Crystal	Space group	Case	Theory	Remark	Result
MnPtNi$_2$N	P4/mmm	Cr$_\text{Mn}$ defect, 1 in 8	r²SCAN+rVV10	doubtful	total magnetic moment per cell 5.045 Bohr magnetons
Na$_3$Sr$_2$CaSb$_2$Bi	Amm2	neutral v$_\text{Na}$ defect (site 2 of 2), 36-atom cell, from the pure elements	HSE06 hybrid DFT	doubtful: it includes the strain energy of another functional's geometry	formation energy 1.59 eV